Calculated properties

formula & symmetry & case & method & remark & result \\
\hline
ordered GaP0.2As0.4Sb0.4 & Imm2 & - & DFT-PBEsol & - & Debye temperature from elastic wave velocities 305.6 K \\
Lu4N2SSn & P-6m2 & - & PET-MAD-S 1.6 (machine-learned potential) & - & minimum optical phonon frequency ω_min at the Γ point (imaginary modes negative) 56.89 cm⁻¹ \\
Si & Ia-3 & +2.4% [111] uniaxial strain & DFT-PBEsol & - & E(ε) − E(0) 5.040 meV per atom; stress along the uniaxial loading direction (positive for tension) 3.750 GPa \\
AsGe5W3 & C2 & - & DFT-r2SCAN & - & E_f 0.3 eV atom⁻¹ \\
Ta2W4Nb intermetallic & R-3m & - & DFT-HSE06 & - & minimum optical phonon frequency ω_min at the Γ point (imaginary modes negative) 132.5 cm⁻¹ \\
BaSrCa2N8 & P2 & - & r2SCAN+D4 & doubtful: it includes the strain energy of another functional's geometry & E_f -0.7 eV atom⁻¹ \\
CSi5Sn2 & Cmm2 & - & PET-OMat-S (machine-learned potential) & without LO-TO splitting & highest-frequency Γ mode without LO–TO splitting 570 cm⁻¹ \\
ordered Mg0.5Cd0.5Se0.5Te0.25S0.25 & P1 & - & SevenNet-0+D3(BJ) (machine-learned potential) & - & bulk modulus B_0 47 GPa \\
BCu2InSe3Te & P1 & - & DFT-PBEsol & - & E_f -0.2 eV atom⁻¹ \\
Cd2Zn4Se3Te3 & P3m1 & - & DFT-PBEsol & - & volume 27 Å3/atom \\
sodium europium bismuth sulfide (Na3EuBi2S6) & C2/m & - & DFT-PBEsol & - & bulk modulus B_0 43 GPa \\
tungsten hafnium niobium oxide (WHfNbO6) & P1 & - & DFT (LDA) & doubtful: it includes the strain energy of another functional's geometry & E_f -2.4 eV atom⁻¹ \\